DFT results

Formula & Space group & Case & Method & Specific surface energy [J/m2] \\
\hline
sulvanite Cu3VS4 & P-43m & (100) surface & DFT-r2SCAN & 0.56 \\
Ca4Hg3Sb & Im-3m & (211) surface & DFT-r2SCAN & 0.69 \\